| Formula | Symmetry | Method | λ$_{dip}$ (reflectance) [nm] | Minimum reflectance of the dip [%] |
|---|---|---|---|---|
| La2NiAu3Ga4 | P-4m2 | r2SCAN | 420 | 40 |
| Pr2Pt2In | P4/mbm | r2SCAN | 540 | 46 |
| Y$_{4}$PSeS$_{2}$ | P2/m | r2SCAN | 490 | 9 |
| ordered SrZn$_{2}$In$_{0.5}$Ga$_{1.5}$ | P-4m2 | r2SCAN | 620 | 49 |